LuSb3O6 (R-3, No. 148) | r²SCAN | bulk modulus 51 GPa
Y$_{2}$CdPb$_{3}$ (Cmmm) | r²SCAN | bulk modulus 57 GPa
Cu$_{2}$NiGeO$_{5}$ (C2/m) | r²SCAN+U | bulk modulus 125 GPa
Li2SrNb2O7 (Cmcm) | r²SCAN | bulk modulus 120 GPa
AlVO$_{3}$ (R-3) | r²SCAN+U | bulk modulus 239 GPa
Pr3RuGe2 (Pnma) | PBEsol | bulk modulus 71 GPa
Ba$_{2}$CuO$_{3}$ (Immm) | r²SCAN+rVV10 | bulk modulus 96 GPa
GeF$_{2}$ (germanium difluoride) (P2$_{1}$2$_{1}$2$_{1}$) | r²SCAN+rVV10 | bulk modulus 20 GPa
ZrGe2O6 (P-31m) | r²SCAN | bulk modulus 236 GPa
B2 RhGa | r²SCAN | bulk modulus 211 GPa
312 MAX phase Ti$_{3}$SnC$_{2}$ | r²SCAN | bulk modulus 170 GPa
AgZn$_{2}$F$_{5}$ (C2/m) | r²SCAN | bulk modulus 70 GPa
Au$_{4}$Cd$_{10}$As (R-3m) | r²SCAN | bulk modulus 69 GPa
BaNi$_{2}$Si$_{2}$ (I4/mmm) | r²SCAN | bulk modulus 66 GPa
Y4TeS2 (R-3m) | r²SCAN+rVV10 | bulk modulus 74 GPa
Na$_{3}$TlO$_{2}$ (Pnma) | r²SCAN | bulk modulus 42 GPa